Simulation summary

| formula | space group | system | method | remark | result |
|---|---|---|---|---|---|
| ε-Ag3Sn | Pmmn | +2% biaxial strain in the (100) plane | HISS | doubtful | average DOS within approximately ±0.2 eV of the Fermi level 0.235 states/eV per atom |
| palladium sulfide | P63/mmc | +2% biaxial strain in the (0001) plane | r2SCAN | - | average DOS within approximately ±0.2 eV of the Fermi level 0.523 states/eV per atom; E_strained − E_unstrained 6.501 meV/atom; average in-plane stress (tensile positive) 3.234 GPa |
| Re7Fe intermetallic | Fm-3m | on the lattice of Mn7Fe | HSE06 | - | average DOS within approximately ±0.2 eV of the Fermi level 0.436 states/eV per atom; largest local magnetic moment (spin contribution) 0.001 μB |
| SrAu2 | P6/mmm | on the lattice of BaAu2 | OFR2 | - | average DOS within approximately ±0.2 eV of the Fermi level 0.337 states/eV per atom; average vF 7.757 10⁵ m/s |
| Ge2Hg2STe3 | P4/mmm | on the lattice of Ge2Sn2STe3 | vdW-DF2 | - | average DOS within approximately ±0.2 eV of the Fermi level 0.419 states/eV per atom |
| Pt6AgAu intermetallic | P4/mmm | - | HSE06 | - | average DOS within approximately ±0.2 eV of the Fermi level 0.576 states/eV per atom |
| V5Ru3 intermetallic | P4/mmm | - | r2SCAN+SOC | - | average DOS within approximately ±0.2 eV of the Fermi level 1.041 states/eV per atom |
| MoCo4Al5 | P4/mmm | - | LDA | - | average DOS within approximately ±0.2 eV of the Fermi level 0.660 states/eV per atom |
| Sr2Pt6Si | C2/m | +3% uniaxial strain along [100] | LDA | - | average DOS within approximately ±0.2 eV of the Fermi level 0.331 states/eV per atom |
| indium gold antimonide InAu2Sb | P4/mmm | +1% uniaxial strain along [100], other dimensions held | HSE06 | - | average DOS within approximately ±0.2 eV of the Fermi level 0.339 states/eV per atom; average vF 11.83 10⁵ m/s |
| zinc aluminum carbide ZnAl2C | R-3m | - | MS2 | - | average DOS within approximately ±0.2 eV of the Fermi level 0.240 states/eV per atom; average vF 5.734 10⁵ m/s |
| zirconium platinum germanide ZrPtGe2 | P4/nmm | - | r2SCAN-L | - | average DOS within approximately ±0.2 eV of the Fermi level 0.514 states/eV per atom |
| calcium nickel silicide CaNiSi2 | R-3m | - | r2SCAN | - | average DOS within approximately ±0.2 eV of the Fermi level 0.279 states/eV per atom; average vF 7.121 10⁵ m/s; total-energy difference E − E_Cmcm 11.72 meV/atom; Poisson's ratio (Voigt–Reuss–Hill average) 0.256; aggregate compressional wave velocity VP 6.658 km/s; aggregate shear-wave velocity VS 3.811 km/s |
| 6R-tantalum disulfide | R3m | +2.4% shear strain between [11-20] and [0001] | rev-vdW-DF2 | - | average DOS within approximately ±0.2 eV of the Fermi level 0.577 states/eV per atom; E_strained − E_unstrained 0.590 meV/atom; σ_shear 0.421 GPa |
| Hf3Co2Li3 intermetallic | P-62m | - | HSE06 | - | average DOS within approximately ±0.2 eV of the Fermi level 0.541 states/eV per atom |
| Ti2Au3 intermetallic | Cmcm | - | BEEF-vdW | - | average DOS within approximately ±0.2 eV of the Fermi level 0.656 states/eV per atom; spin polarisation near the Fermi level 27.54 %; largest local magnetic moment (spin contribution) 0.669 μB |
| MnFe3PtNi3 intermetallic | Imm2 | +1% biaxial strain in the (001) plane | r2SCAN | - | average DOS within approximately ±0.2 eV of the Fermi level 0.601 states/eV per atom; spin polarisation near the Fermi level -53.23 %; largest local magnetic moment (spin contribution) 3.722 μB; E_strained − E_unstrained 1.625 meV/atom; average in-plane stress (tensile positive) 1.902 GPa |
| vanadium ruthenium palladium silicide VRuPdSi3 | Pmm2 | on the lattice of VRuCoSi3 | rev-vdW-DF2 | - | average DOS within approximately ±0.2 eV of the Fermi level 0.442 states/eV per atom |
| B5P2BiSb2 | R3m | - | PBEsol | - | average DOS within approximately ±0.2 eV of the Fermi level 0.060 states/eV per atom |
| WCo2 intermetallic | C2/m | at 6 GPa | r2SCAN+SOC | - | average DOS within approximately ±0.2 eV of the Fermi level 0.989 states/eV per atom |
| Zr4HgC2Bi | P-6m2 | - | SOGGA | - | average DOS within approximately ±0.2 eV of the Fermi level 0.535 states/eV per atom |
| Hf5TaGeC3 | P3m1 | - | r2SCAN+rVV10 | - | average DOS within approximately ±0.2 eV of the Fermi level 0.441 states/eV per atom |
| LaFe2CoC | P4/mmm | - | r2SCAN | - | average DOS within approximately ±0.2 eV of the Fermi level 0.677 states/eV per atom; spin polarisation near the Fermi level -83.10 %; polycrystalline shear modulus in the Voigt-Reuss-Hill approximation 17.18 GPa; aggregate Young's modulus Y (VRH) 49.34 GPa; stiffness matrix element C11 210.4 GPa; stiffness matrix element C12 89.50 GPa |
| cobalt silicide Co3Si | P63/mmc | +3% uniaxial strain along [0001] | AM05 | - | average DOS within approximately ±0.2 eV of the Fermi level 1.205 states/eV per atom |
| scandium zirconium phosphide ScZrP2 | R-3m | -2.4% uniaxial strain along [0001] | PBEsol | - | average DOS within approximately ±0.2 eV of the Fermi level 0.367 states/eV per atom; average vF 6.296 10⁵ m/s; E_strained − E_unstrained 4.202 meV/atom; uniaxial stress (tension positive) -3.081 GPa |
| zirconium digermanide | P6222 | - | PBEsol | - | average DOS within approximately ±0.2 eV of the Fermi level 0.400 states/eV per atom |
| AgF2 | Cmce | +1.5% biaxial strain in the (010) plane | optB88-vdW | - | average DOS within approximately ±0.2 eV of the Fermi level 0.552 states/eV per atom |
| ordered Sn0.5Ge0.5 | C2/m | - | r2SCAN | - | average DOS within approximately ±0.2 eV of the Fermi level 0.401 states/eV per atom |
| MoPt2Co intermetallic | Cmcm | - | AM05 | - | average DOS within approximately ±0.2 eV of the Fermi level 1.068 states/eV per atom; spin polarisation near the Fermi level -25.73 %; largest local magnetic moment (spin contribution) 0.514 μB |
| Ta8Sn intermetallic | I4/mmm | - | HSE06 | - | average DOS within approximately ±0.2 eV of the Fermi level 0.788 states/eV per atom |
| MnNiSn intermetallic | P63/mmc | on the lattice of MnNiGe | HISS | - | average DOS within approximately ±0.2 eV of the Fermi level 0.211 states/eV per atom; spin polarisation near the Fermi level -32.16 %; largest local magnetic moment (spin contribution) 3.967 μB |
| Ta4Pd | I4/m | at 10 GPa | WC | - | average DOS within approximately ±0.2 eV of the Fermi level 0.871 states/eV per atom |